DFT results

MgTi$_2$Cr [P4/mmm] was studied in LAK, where its computed electronic band gap equals 0.00 eV.

Within PBEsol, Ti4CuZn [P4/mmm] is found to have a softest optical mode frequency at q = 0 (negative if unstable) of 115.7 cm^-1, a phonon resistivity ρ$_{ph}$ perpendicular to c at T = 300 K of 59.32 micro-ohm cm, an e-ph resistivity at 300 K (I ∥ c) of 84.26 micro-ohm cm, a dimensionless electron–phonon coupling λ$_{el}$-ph of 0.501 and a conduction-electron mean free path at 300 K of 3.016 nm.

Within HISS, AuCu$_3$O$_2$ [P2] is found to have a computed smallest direct gap of 2.521 eV and a directionally averaged hole effective mass (harmonic mean) of 0.458 m_e.

Within r2SCAN, CdZn$_2$SSe$_2$ [Cm] (+3% uniaxial strain along [100]) is found to have a static relative permittivity of 9.8.

HfZrGe$_2$O$_8$ [I$\bar{4}$m2] (+1.6% biaxial strain in the (100) plane, other dimensions held) was studied in r2SCAN, where its E$_{strain}$ equals 10.09 meV per atom and its average in-plane normal stress (+ tensile, − compressive) equals 8.308 GPa.

Within PBEsol, MgZn$_2$Al$_3$ [Cmmm] is found to have an elastic-constant Debye temperature T$_D$ of 375.8 K.

Within MS0, Ge$_2$Sn$_4$SiC [Amm2] (+1.6% uniaxial strain along [100]) is found to have a mean density of states in a window of roughly ±0.2 eV centred on E$_F$ of 0.176 states/eV per atom, an E$_{strain}$ of 1.470 meV per atom and a uniaxial stress (tension positive) of 1.517 GPa.

Within r²SCAN+rVV10, Cd$_2$CuInSe$_4$ [Cm] is found to have a ΔH$_f$ of -0.60 eV atom⁻¹.

Within PET-MAD-S 1.6 (machine-learned potential), Zn$_3$Si [Pmm2] (remark: without LO-TO splitting) is found to have a highest-frequency Γ mode without LO–TO splitting of 258 cm^-1.

CuNb$_2$Sb$_3$ [P$\bar{4}$m2] was studied in HSE06 (remark: without LO-TO splitting), where its highest-frequency Γ mode without LO–TO splitting equals 230 cm^-1.

Within PBEsol, HfMoSi [P$\bar{6}$2m] (on the lattice of TaMoSi) is found to have a phonon resistivity ρ$_{ph}$ perpendicular to c at T = 300 K of 124.3 micro-ohm cm, an e-ph resistivity at 300 K (I ∥ c) of 40.38 micro-ohm cm, a dimensionless electron–phonon coupling λ$_{el}$-ph of 0.744 and a conduction-electron mean free path at 300 K of 2.088 nm.

SrCa$_3$O$_4$ [Pm$\bar{3}$m] (+3% biaxial strain in the (001) plane) was studied in PBEsol, where its softest optical mode frequency at q = 0 (negative if unstable) equals 106.6 cm^-1, its average high-frequency dielectric constant equals 3.857, its n$_∞$ (orientational average) equals 1.964 and its birefringence Δn (n$_e$ − n$_o$) equals 0.009.